DFT results

CHGNet 0.3.0 (machine-learned potential) run on PbTiO2S (space group Amm2), at 4 GPa finished: cell volume per atom = 16 Å³ per atom
HSE06 run on manganese dibromide, 2D slab, on the lattice of MnCl2 finished: calculated Eg = 3.8 eV
PBEsol run on SrMgSe2 (space group R-3m), -2.25% biaxial strain in the (0001) plane, other dimensions held (remark: without LO-TO splitting) finished: highest phonon wavenumber at q = 0 (without LO–TO splitting) = 267 1/cm
MACE-MPA-0 (machine-learned potential) run on KInP2S7 (space group C2), +1.5% biaxial strain in the (010) plane finished: energy relative to the unstrained structure = 1.373 meV per atom, mean biaxial stress (tension positive) = 0.543 GPa
LDA run on rock-salt indium(III) phosphide finished: density of states within about 0.2 eV of the Fermi energy = 0.533 states/eV per atom, mean Fermi velocity ⟨vF⟩ = 7.581 10⁵ m/s
LDA run on Sr2CdWS6 (space group I4/m) finished: density of states within about 0.2 eV of the Fermi energy = 0.242 states/eV per atom
PET-MAD-S 1.6 (machine-learned potential) run on Cd5S4Te (space group R3m) finished: min. optical phonon freq. at Γ (imag. as negative) = 25.09 1/cm
LDA run on 6H-carborundum (space group P6_3mc), started as P63mc finished: energy per atom referenced to the P3m1 structure = -0.28 meV per atom
Stillinger-Weber (force field) run on ordered Cd0.5Zn0.5Se (space group P3m1) finished: single-crystal elastic constant C44 = 24.48 GPa, isotropic Poisson ratio (VRH) = 0.286, polycrystalline longitudinal sound velocity = 4.250 km/s, S-wave velocity of the polycrystalline material = 2.326 km/s, Debye temperature (elastic) = 263.9 K
PBEsol run on ordered Hg0.25Mg0.75S0.5Se0.5 (space group P3m1) finished: cell volume per atom = 25 Å³ per atom
LDA run on Ba2TiRuO6 (space group P4/mmm), -0.5% biaxial strain in the (001) plane finished: density of states within about 0.2 eV of the Fermi energy = 0.388 states/eV per atom
LDA run on NbMoS4, 2D slab finished: E_form = -1.2 eV/atom